First-principles data

O vacancy near the interface between amorphous Al$_{2}$O$_{3}$ and bixbyite In$_{2}$O$_{3}$(001), Al$_{2}$O$_{3}$ on top, 0.1 Å into the bixbyite In2O3 from interface 2, total charge +1, reaction: H in the O vacancy → the vacancy + H on a nearby anion / r2SCAN + harmonic transition-state theory (remark: one path at one site in one model; may include a change elsewhere in the stack; only H's modes are counted; no tunnelling; not checked against measurements) / deuterium kinetic isotope effect (k$_{H}$/k$_{D}$) on the forward rate constant at 125 °C 1.8 / deuterium kinetic isotope effect (k$_{H}$/k$_{D}$) on the forward rate constant at 400 °C 1.6 / kinetic isotope effect on the reverse rate constant, k$_{H}$/k$_{D}$, at 125 °C 5.5 / kinetic isotope effect on the reverse rate constant, k$_{H}$/k$_{D}$, at 400 °C 2.7